Simulation summary

Compound  Symmetry  System  Functional  Remark  Result
4H-SiC  -  C self-interstitial neighboring a P-for-Si substitution, 4H polytype, charge +1, Cs symmetry  r2SCAN meta-GGA  the ground state's spin is unsure  C-C bond distance at the defect site 1.362 angstrom; smallest bond length r(P–C) at the defect centre 1.700 angstrom; net integrated spin magnetization 2 μB
amorphous multicomponent oxide with In, Ga and Zn cations in a mole ratio of 5:1:3  -  O atom (bonded to 2 In, 1 Ga and 1 Zn; 3.99 Å from the defect) at an O vacancy holding one H (charge +1; as H on metal; the missing O was bonded to 3 In and 1 Zn; nearest metals Zn at 1.8 Å, In at 2.2 Å, In at 2.3 Å, In at 2.5 Å and In at 3.6 Å)  r2SCAN meta-GGA  not checked against measurements; a learned potential made the glass; without the cell's charged background, about 0.2 eV higher per unit of positive charge; with the core hole its sign may differ  O 1s BE shift (initial state only) vs. mean O BE of the defect-free film -0.10 eV; ΔEB(O 1s, initial state) with respect to the same site in the defect-free cell 0.03 eV
W(110)/a-Al2O3/W(110) (+6.2 O/nm²)  -  Al atom (bonded to 3 O at 1.79 to 1.93 Å and 2 W at 2.62 to 2.73 Å; 2.1 Å into the amorphous Al2O3 from the electrode's outer plane) in a stack  r2SCAN meta-GGA  one small model of the interface; the stack has a lower, rebuilt form  q_Bader(Al) in the ground state 2.29 e; electron accumulation on the atom upon its core ionization, counted over bands within approx. 1 eV of the Fermi level 0.11
O* on hcp Ru(11-20), one adsorbate per cell  -  80 Å² surface cell  r2SCAN meta-GGA  -  mean length of the Ru–O bonds joining the added atoms to the substrate 1.88 angstrom
Cu  Fm-3m, No. 225  Re on a lattice site  PBEsol + defect scattering theory  -  dilute-limit defect resistivity per at.% 16.5 μΩ cm per at.%
the gas-phase dissociative electron attachment e⁻ + Hdmpd → dmpd + H⁻  -  parent molecule: 2,4-dimethyl-1,3-pentadiene, dmpd: 2,4-dimethylpentadienyl radical  PBE0-D3(BJ)//ωB97X-D3(BJ)  not checked against measurements  thermochemical threshold at 0 K 2.78 eV
methylated amorphous SiO2 (a model of SiOCH), with 2.8 Si-CH3 and 1.4 OH per nm², carrying the product of O-H* + Ru(PhEt)(Et-chd) → O-Ru(PhEt)(Et-chd·H)*  -  reaction Ru(PhEt)(Et-chd·H)* + H2 → RuH(PhEt)* + Et-chd·H2, 1.45 nm² cell  rev-vdW-DF2//r2SCAN+rVV10  not checked against measurements; one patch of a glass that a learned potential made; the slab may have a lower form  adsorbed-product state energy with respect to the isolated reactants -0.92 eV; reaction energy between isolated reactants and isolated products 0.34 eV; reaction energy for desorption of the gaseous product 1.26 eV
substrate-free HfO2 film with a thickness of 12 cation layers, cut parallel to the (001) plane of the polar Pca21 crystal  -  polar axis c, bare, faces named by its polarization as cut  r2SCAN+rVV10  not checked against measurements; the film left that phase as it relaxed, and what it became depends on the search; the phase may yet survive in DFT; a lower form may have been missed  mean QTAIM charge of the cations in cation plane 7 from the surface at the positive end of the polarization 2.65 e; mean QTAIM charge of the cations in cation plane 8 from the surface at the positive end of the polarization 2.65 e; mean QTAIM charge of the cations in cation plane 9 from the surface at the positive end of the polarization 2.65 e; mean QTAIM charge of the cations in cation plane 10 from the surface at the positive end of the polarization 2.65 e; mean QTAIM charge of the cations in cation plane 11 from the surface at the positive end of the polarization 2.63 e; mean QTAIM charge of the cations in cation plane 12 from the surface at the positive end of the polarization 2.58 e
gas-phase ligand exchange between Pt(CH3)2(CO)2 and AlCl3 to form Pt(CH3)Cl(CO)2 and Al(CH3)Cl2  -  -  ωB97M-V//ωB97X-D3(BJ)  -  Eckart tunneling coefficient of the highest-lying transition state at 100 °C 1; Eckart tunneling coefficient of the highest-lying transition state at 200 °C 1; Eckart tunneling coefficient of the highest-lying transition state at 300 °C 1; Eckart tunneling coefficient of the highest-lying transition state at 400 °C 1
H interstitial close to the Ge(001)/GeO2 interface  -  1.7 Å into the amorphous GeO2 from interface 1, bonded to 1 O at charge +1, bonded to 1 H at charge -1  HSE06 hybrid DFT  one site in one model; its rebonding leaves an atom further out short of a bond; the defect moves or rebonds away from this site; its depth differs with its charge; this method missed its lab check  (+1/-1) charge transition level above the Ge VBM 0.45 eV; energy from the +1/-1 defect level up to the conduction band minimum of germanium 0.22 eV; ε(+1/-1) − E_VBM, a-GeO2 3.95 eV; conduction band minimum of amorphous GeO2 minus the (+1/-1) charge transition level 1.24 eV
SiMe4 adsorbed on fluorinated α-Al2O3(0001), with 15.3 bridging F per nm²  -  coverage 0.73 per nm², intact  r2SCAN+rVV10  -  Q_Bader(adsorbate), net 0.02 e; adsorption-induced vacuum level shift 0.03 eV
gas-phase reaction Ga(OH)3 → Ga(OH)2 + OH  -  -  a collision-limit estimate on ωB97M(2)//PBE0-D3(BJ)  not checked against measurements  upper bound on log10(k∞/s⁻¹) at 200 °C -29.0; upper bound on log10(k∞/s⁻¹) at 300 °C -20.7; upper bound on log10(k∞/s⁻¹) at 400 °C -15.0
CaF2(111) surface  -  ligand transfer F* + BCl3 → Cl* + BFCl2, which hands Cl to a top Ca atom (originally bonded to 7 F), 1.52 nm² cell  transition-state theory on r2SCAN+rVV10  this method missed its lab check on barriers; a lower path may exist; the products lie above the transition state; the saddle may be that of another motion  log10 of the rate coefficient in s⁻¹ for crossing the activation barrier from the adsorbed state, 150 °C 8.7; log10 of the rate coefficient in s⁻¹ for crossing the activation barrier from the adsorbed state, 250 °C 9.5; log10 of the rate coefficient in s⁻¹ for crossing the activation barrier from the adsorbed state, 350 °C 10.0
intermetallic Ru2Al3  I4/mmm, No. 139  randomly distributed Ru vacancies, 3.0 per 100 lattice sites, or 8% of the Ru sites  DFT (PBEsol)  -  N(EF) 0.31 states/(eV atom)
atomic N adsorbed on Si0.5Ge0.5(100)-(2×1), with one H on each dimer atom  -  coverage 0.82 per nm²  ωB97M-V//r2SCAN+rVV10  not checked against measurements; one random arrangement of the alloy; at best metastable, as a reacted form is lower in r2SCAN+rVV10; a bond of the surface opens  adsorbate binding energy Eb (more negative = stronger binding) -4.03 eV; adsorption energy relative to ½ N2 0.98 eV
(N2)_i in amorphous In–Ga–Zn–O (In:Ga:Zn = 1:2:1)  -  mean over sites beside voids, Fermi level at the conduction band minimum, against N2 gas  DD-PBE0  a learned potential made the glass; not checked against measurements; without dispersion  defect formation energy E^f[X^q] for q = 0 1.03 eV